Computed values

Q: What does rev-vdW-DF2//r2SCAN+rVV10 give for the reaction Al(acac)2* + F* → Al vacancy + AlF(acac)2(g) at a top Al atom (originally bonded to 3 F and 3 O) on fluorinated α-phase Al2O3(0001) with 10.2 F per square nanometre (rebuilt surface structure, A_cell = 1.37 nm²) (remark: not checked against measurements; crowded by its periodic images; the starting site has a lower form; the surface has many rebuilt forms, and lower ones may exist)?
A: The desorption energy of the etch product is 5.05 eV.

Task: estimate the ωB97M-V//r2SCAN+rVV10 result for the reaction Hf(NH3)2* + 4 F* → Hf vacancy + HfF4(NH3)2(g) at a top Hf atom (originally bonded to 5 F and 1 O) on a-HfO2 with 6.7 F/nm² (A = 1.19 nm² per surface cell) (remark: not checked against measurements; a state may be metastable; one patch of a glass that a learned potential made; the surface is metastable, as it has a lower form).
Answer: desorption energy of the etch product 4.57 eV

Task: estimate the HSE06-D3(BJ)//r2SCAN+rVV10 result for the reaction Zr(HCOO)2* + 2 F* → Zr vacancy + ZrF2(HCOO)2(g) at a top Zr atom (originally bonded to 6 F) on ZrF4(100) in the β phase (A = 1.54 nm² per surface cell) (remark: not checked against measurements).
Answer: desorption energy of the etch product 4.01 eV

Task: estimate the ωB97M-V//r2SCAN+rVV10 result for the reaction AlCl3* → Al vacancy + AlCl3(g) at a top Al atom (originally bonded to 5 F) on non-crystalline AlF3 (A = 1.39 nm² per surface cell) (remark: not checked against measurements; a state may be metastable; one site of one small amorphous model).
Answer: desorption energy of the etch product 3.26 eV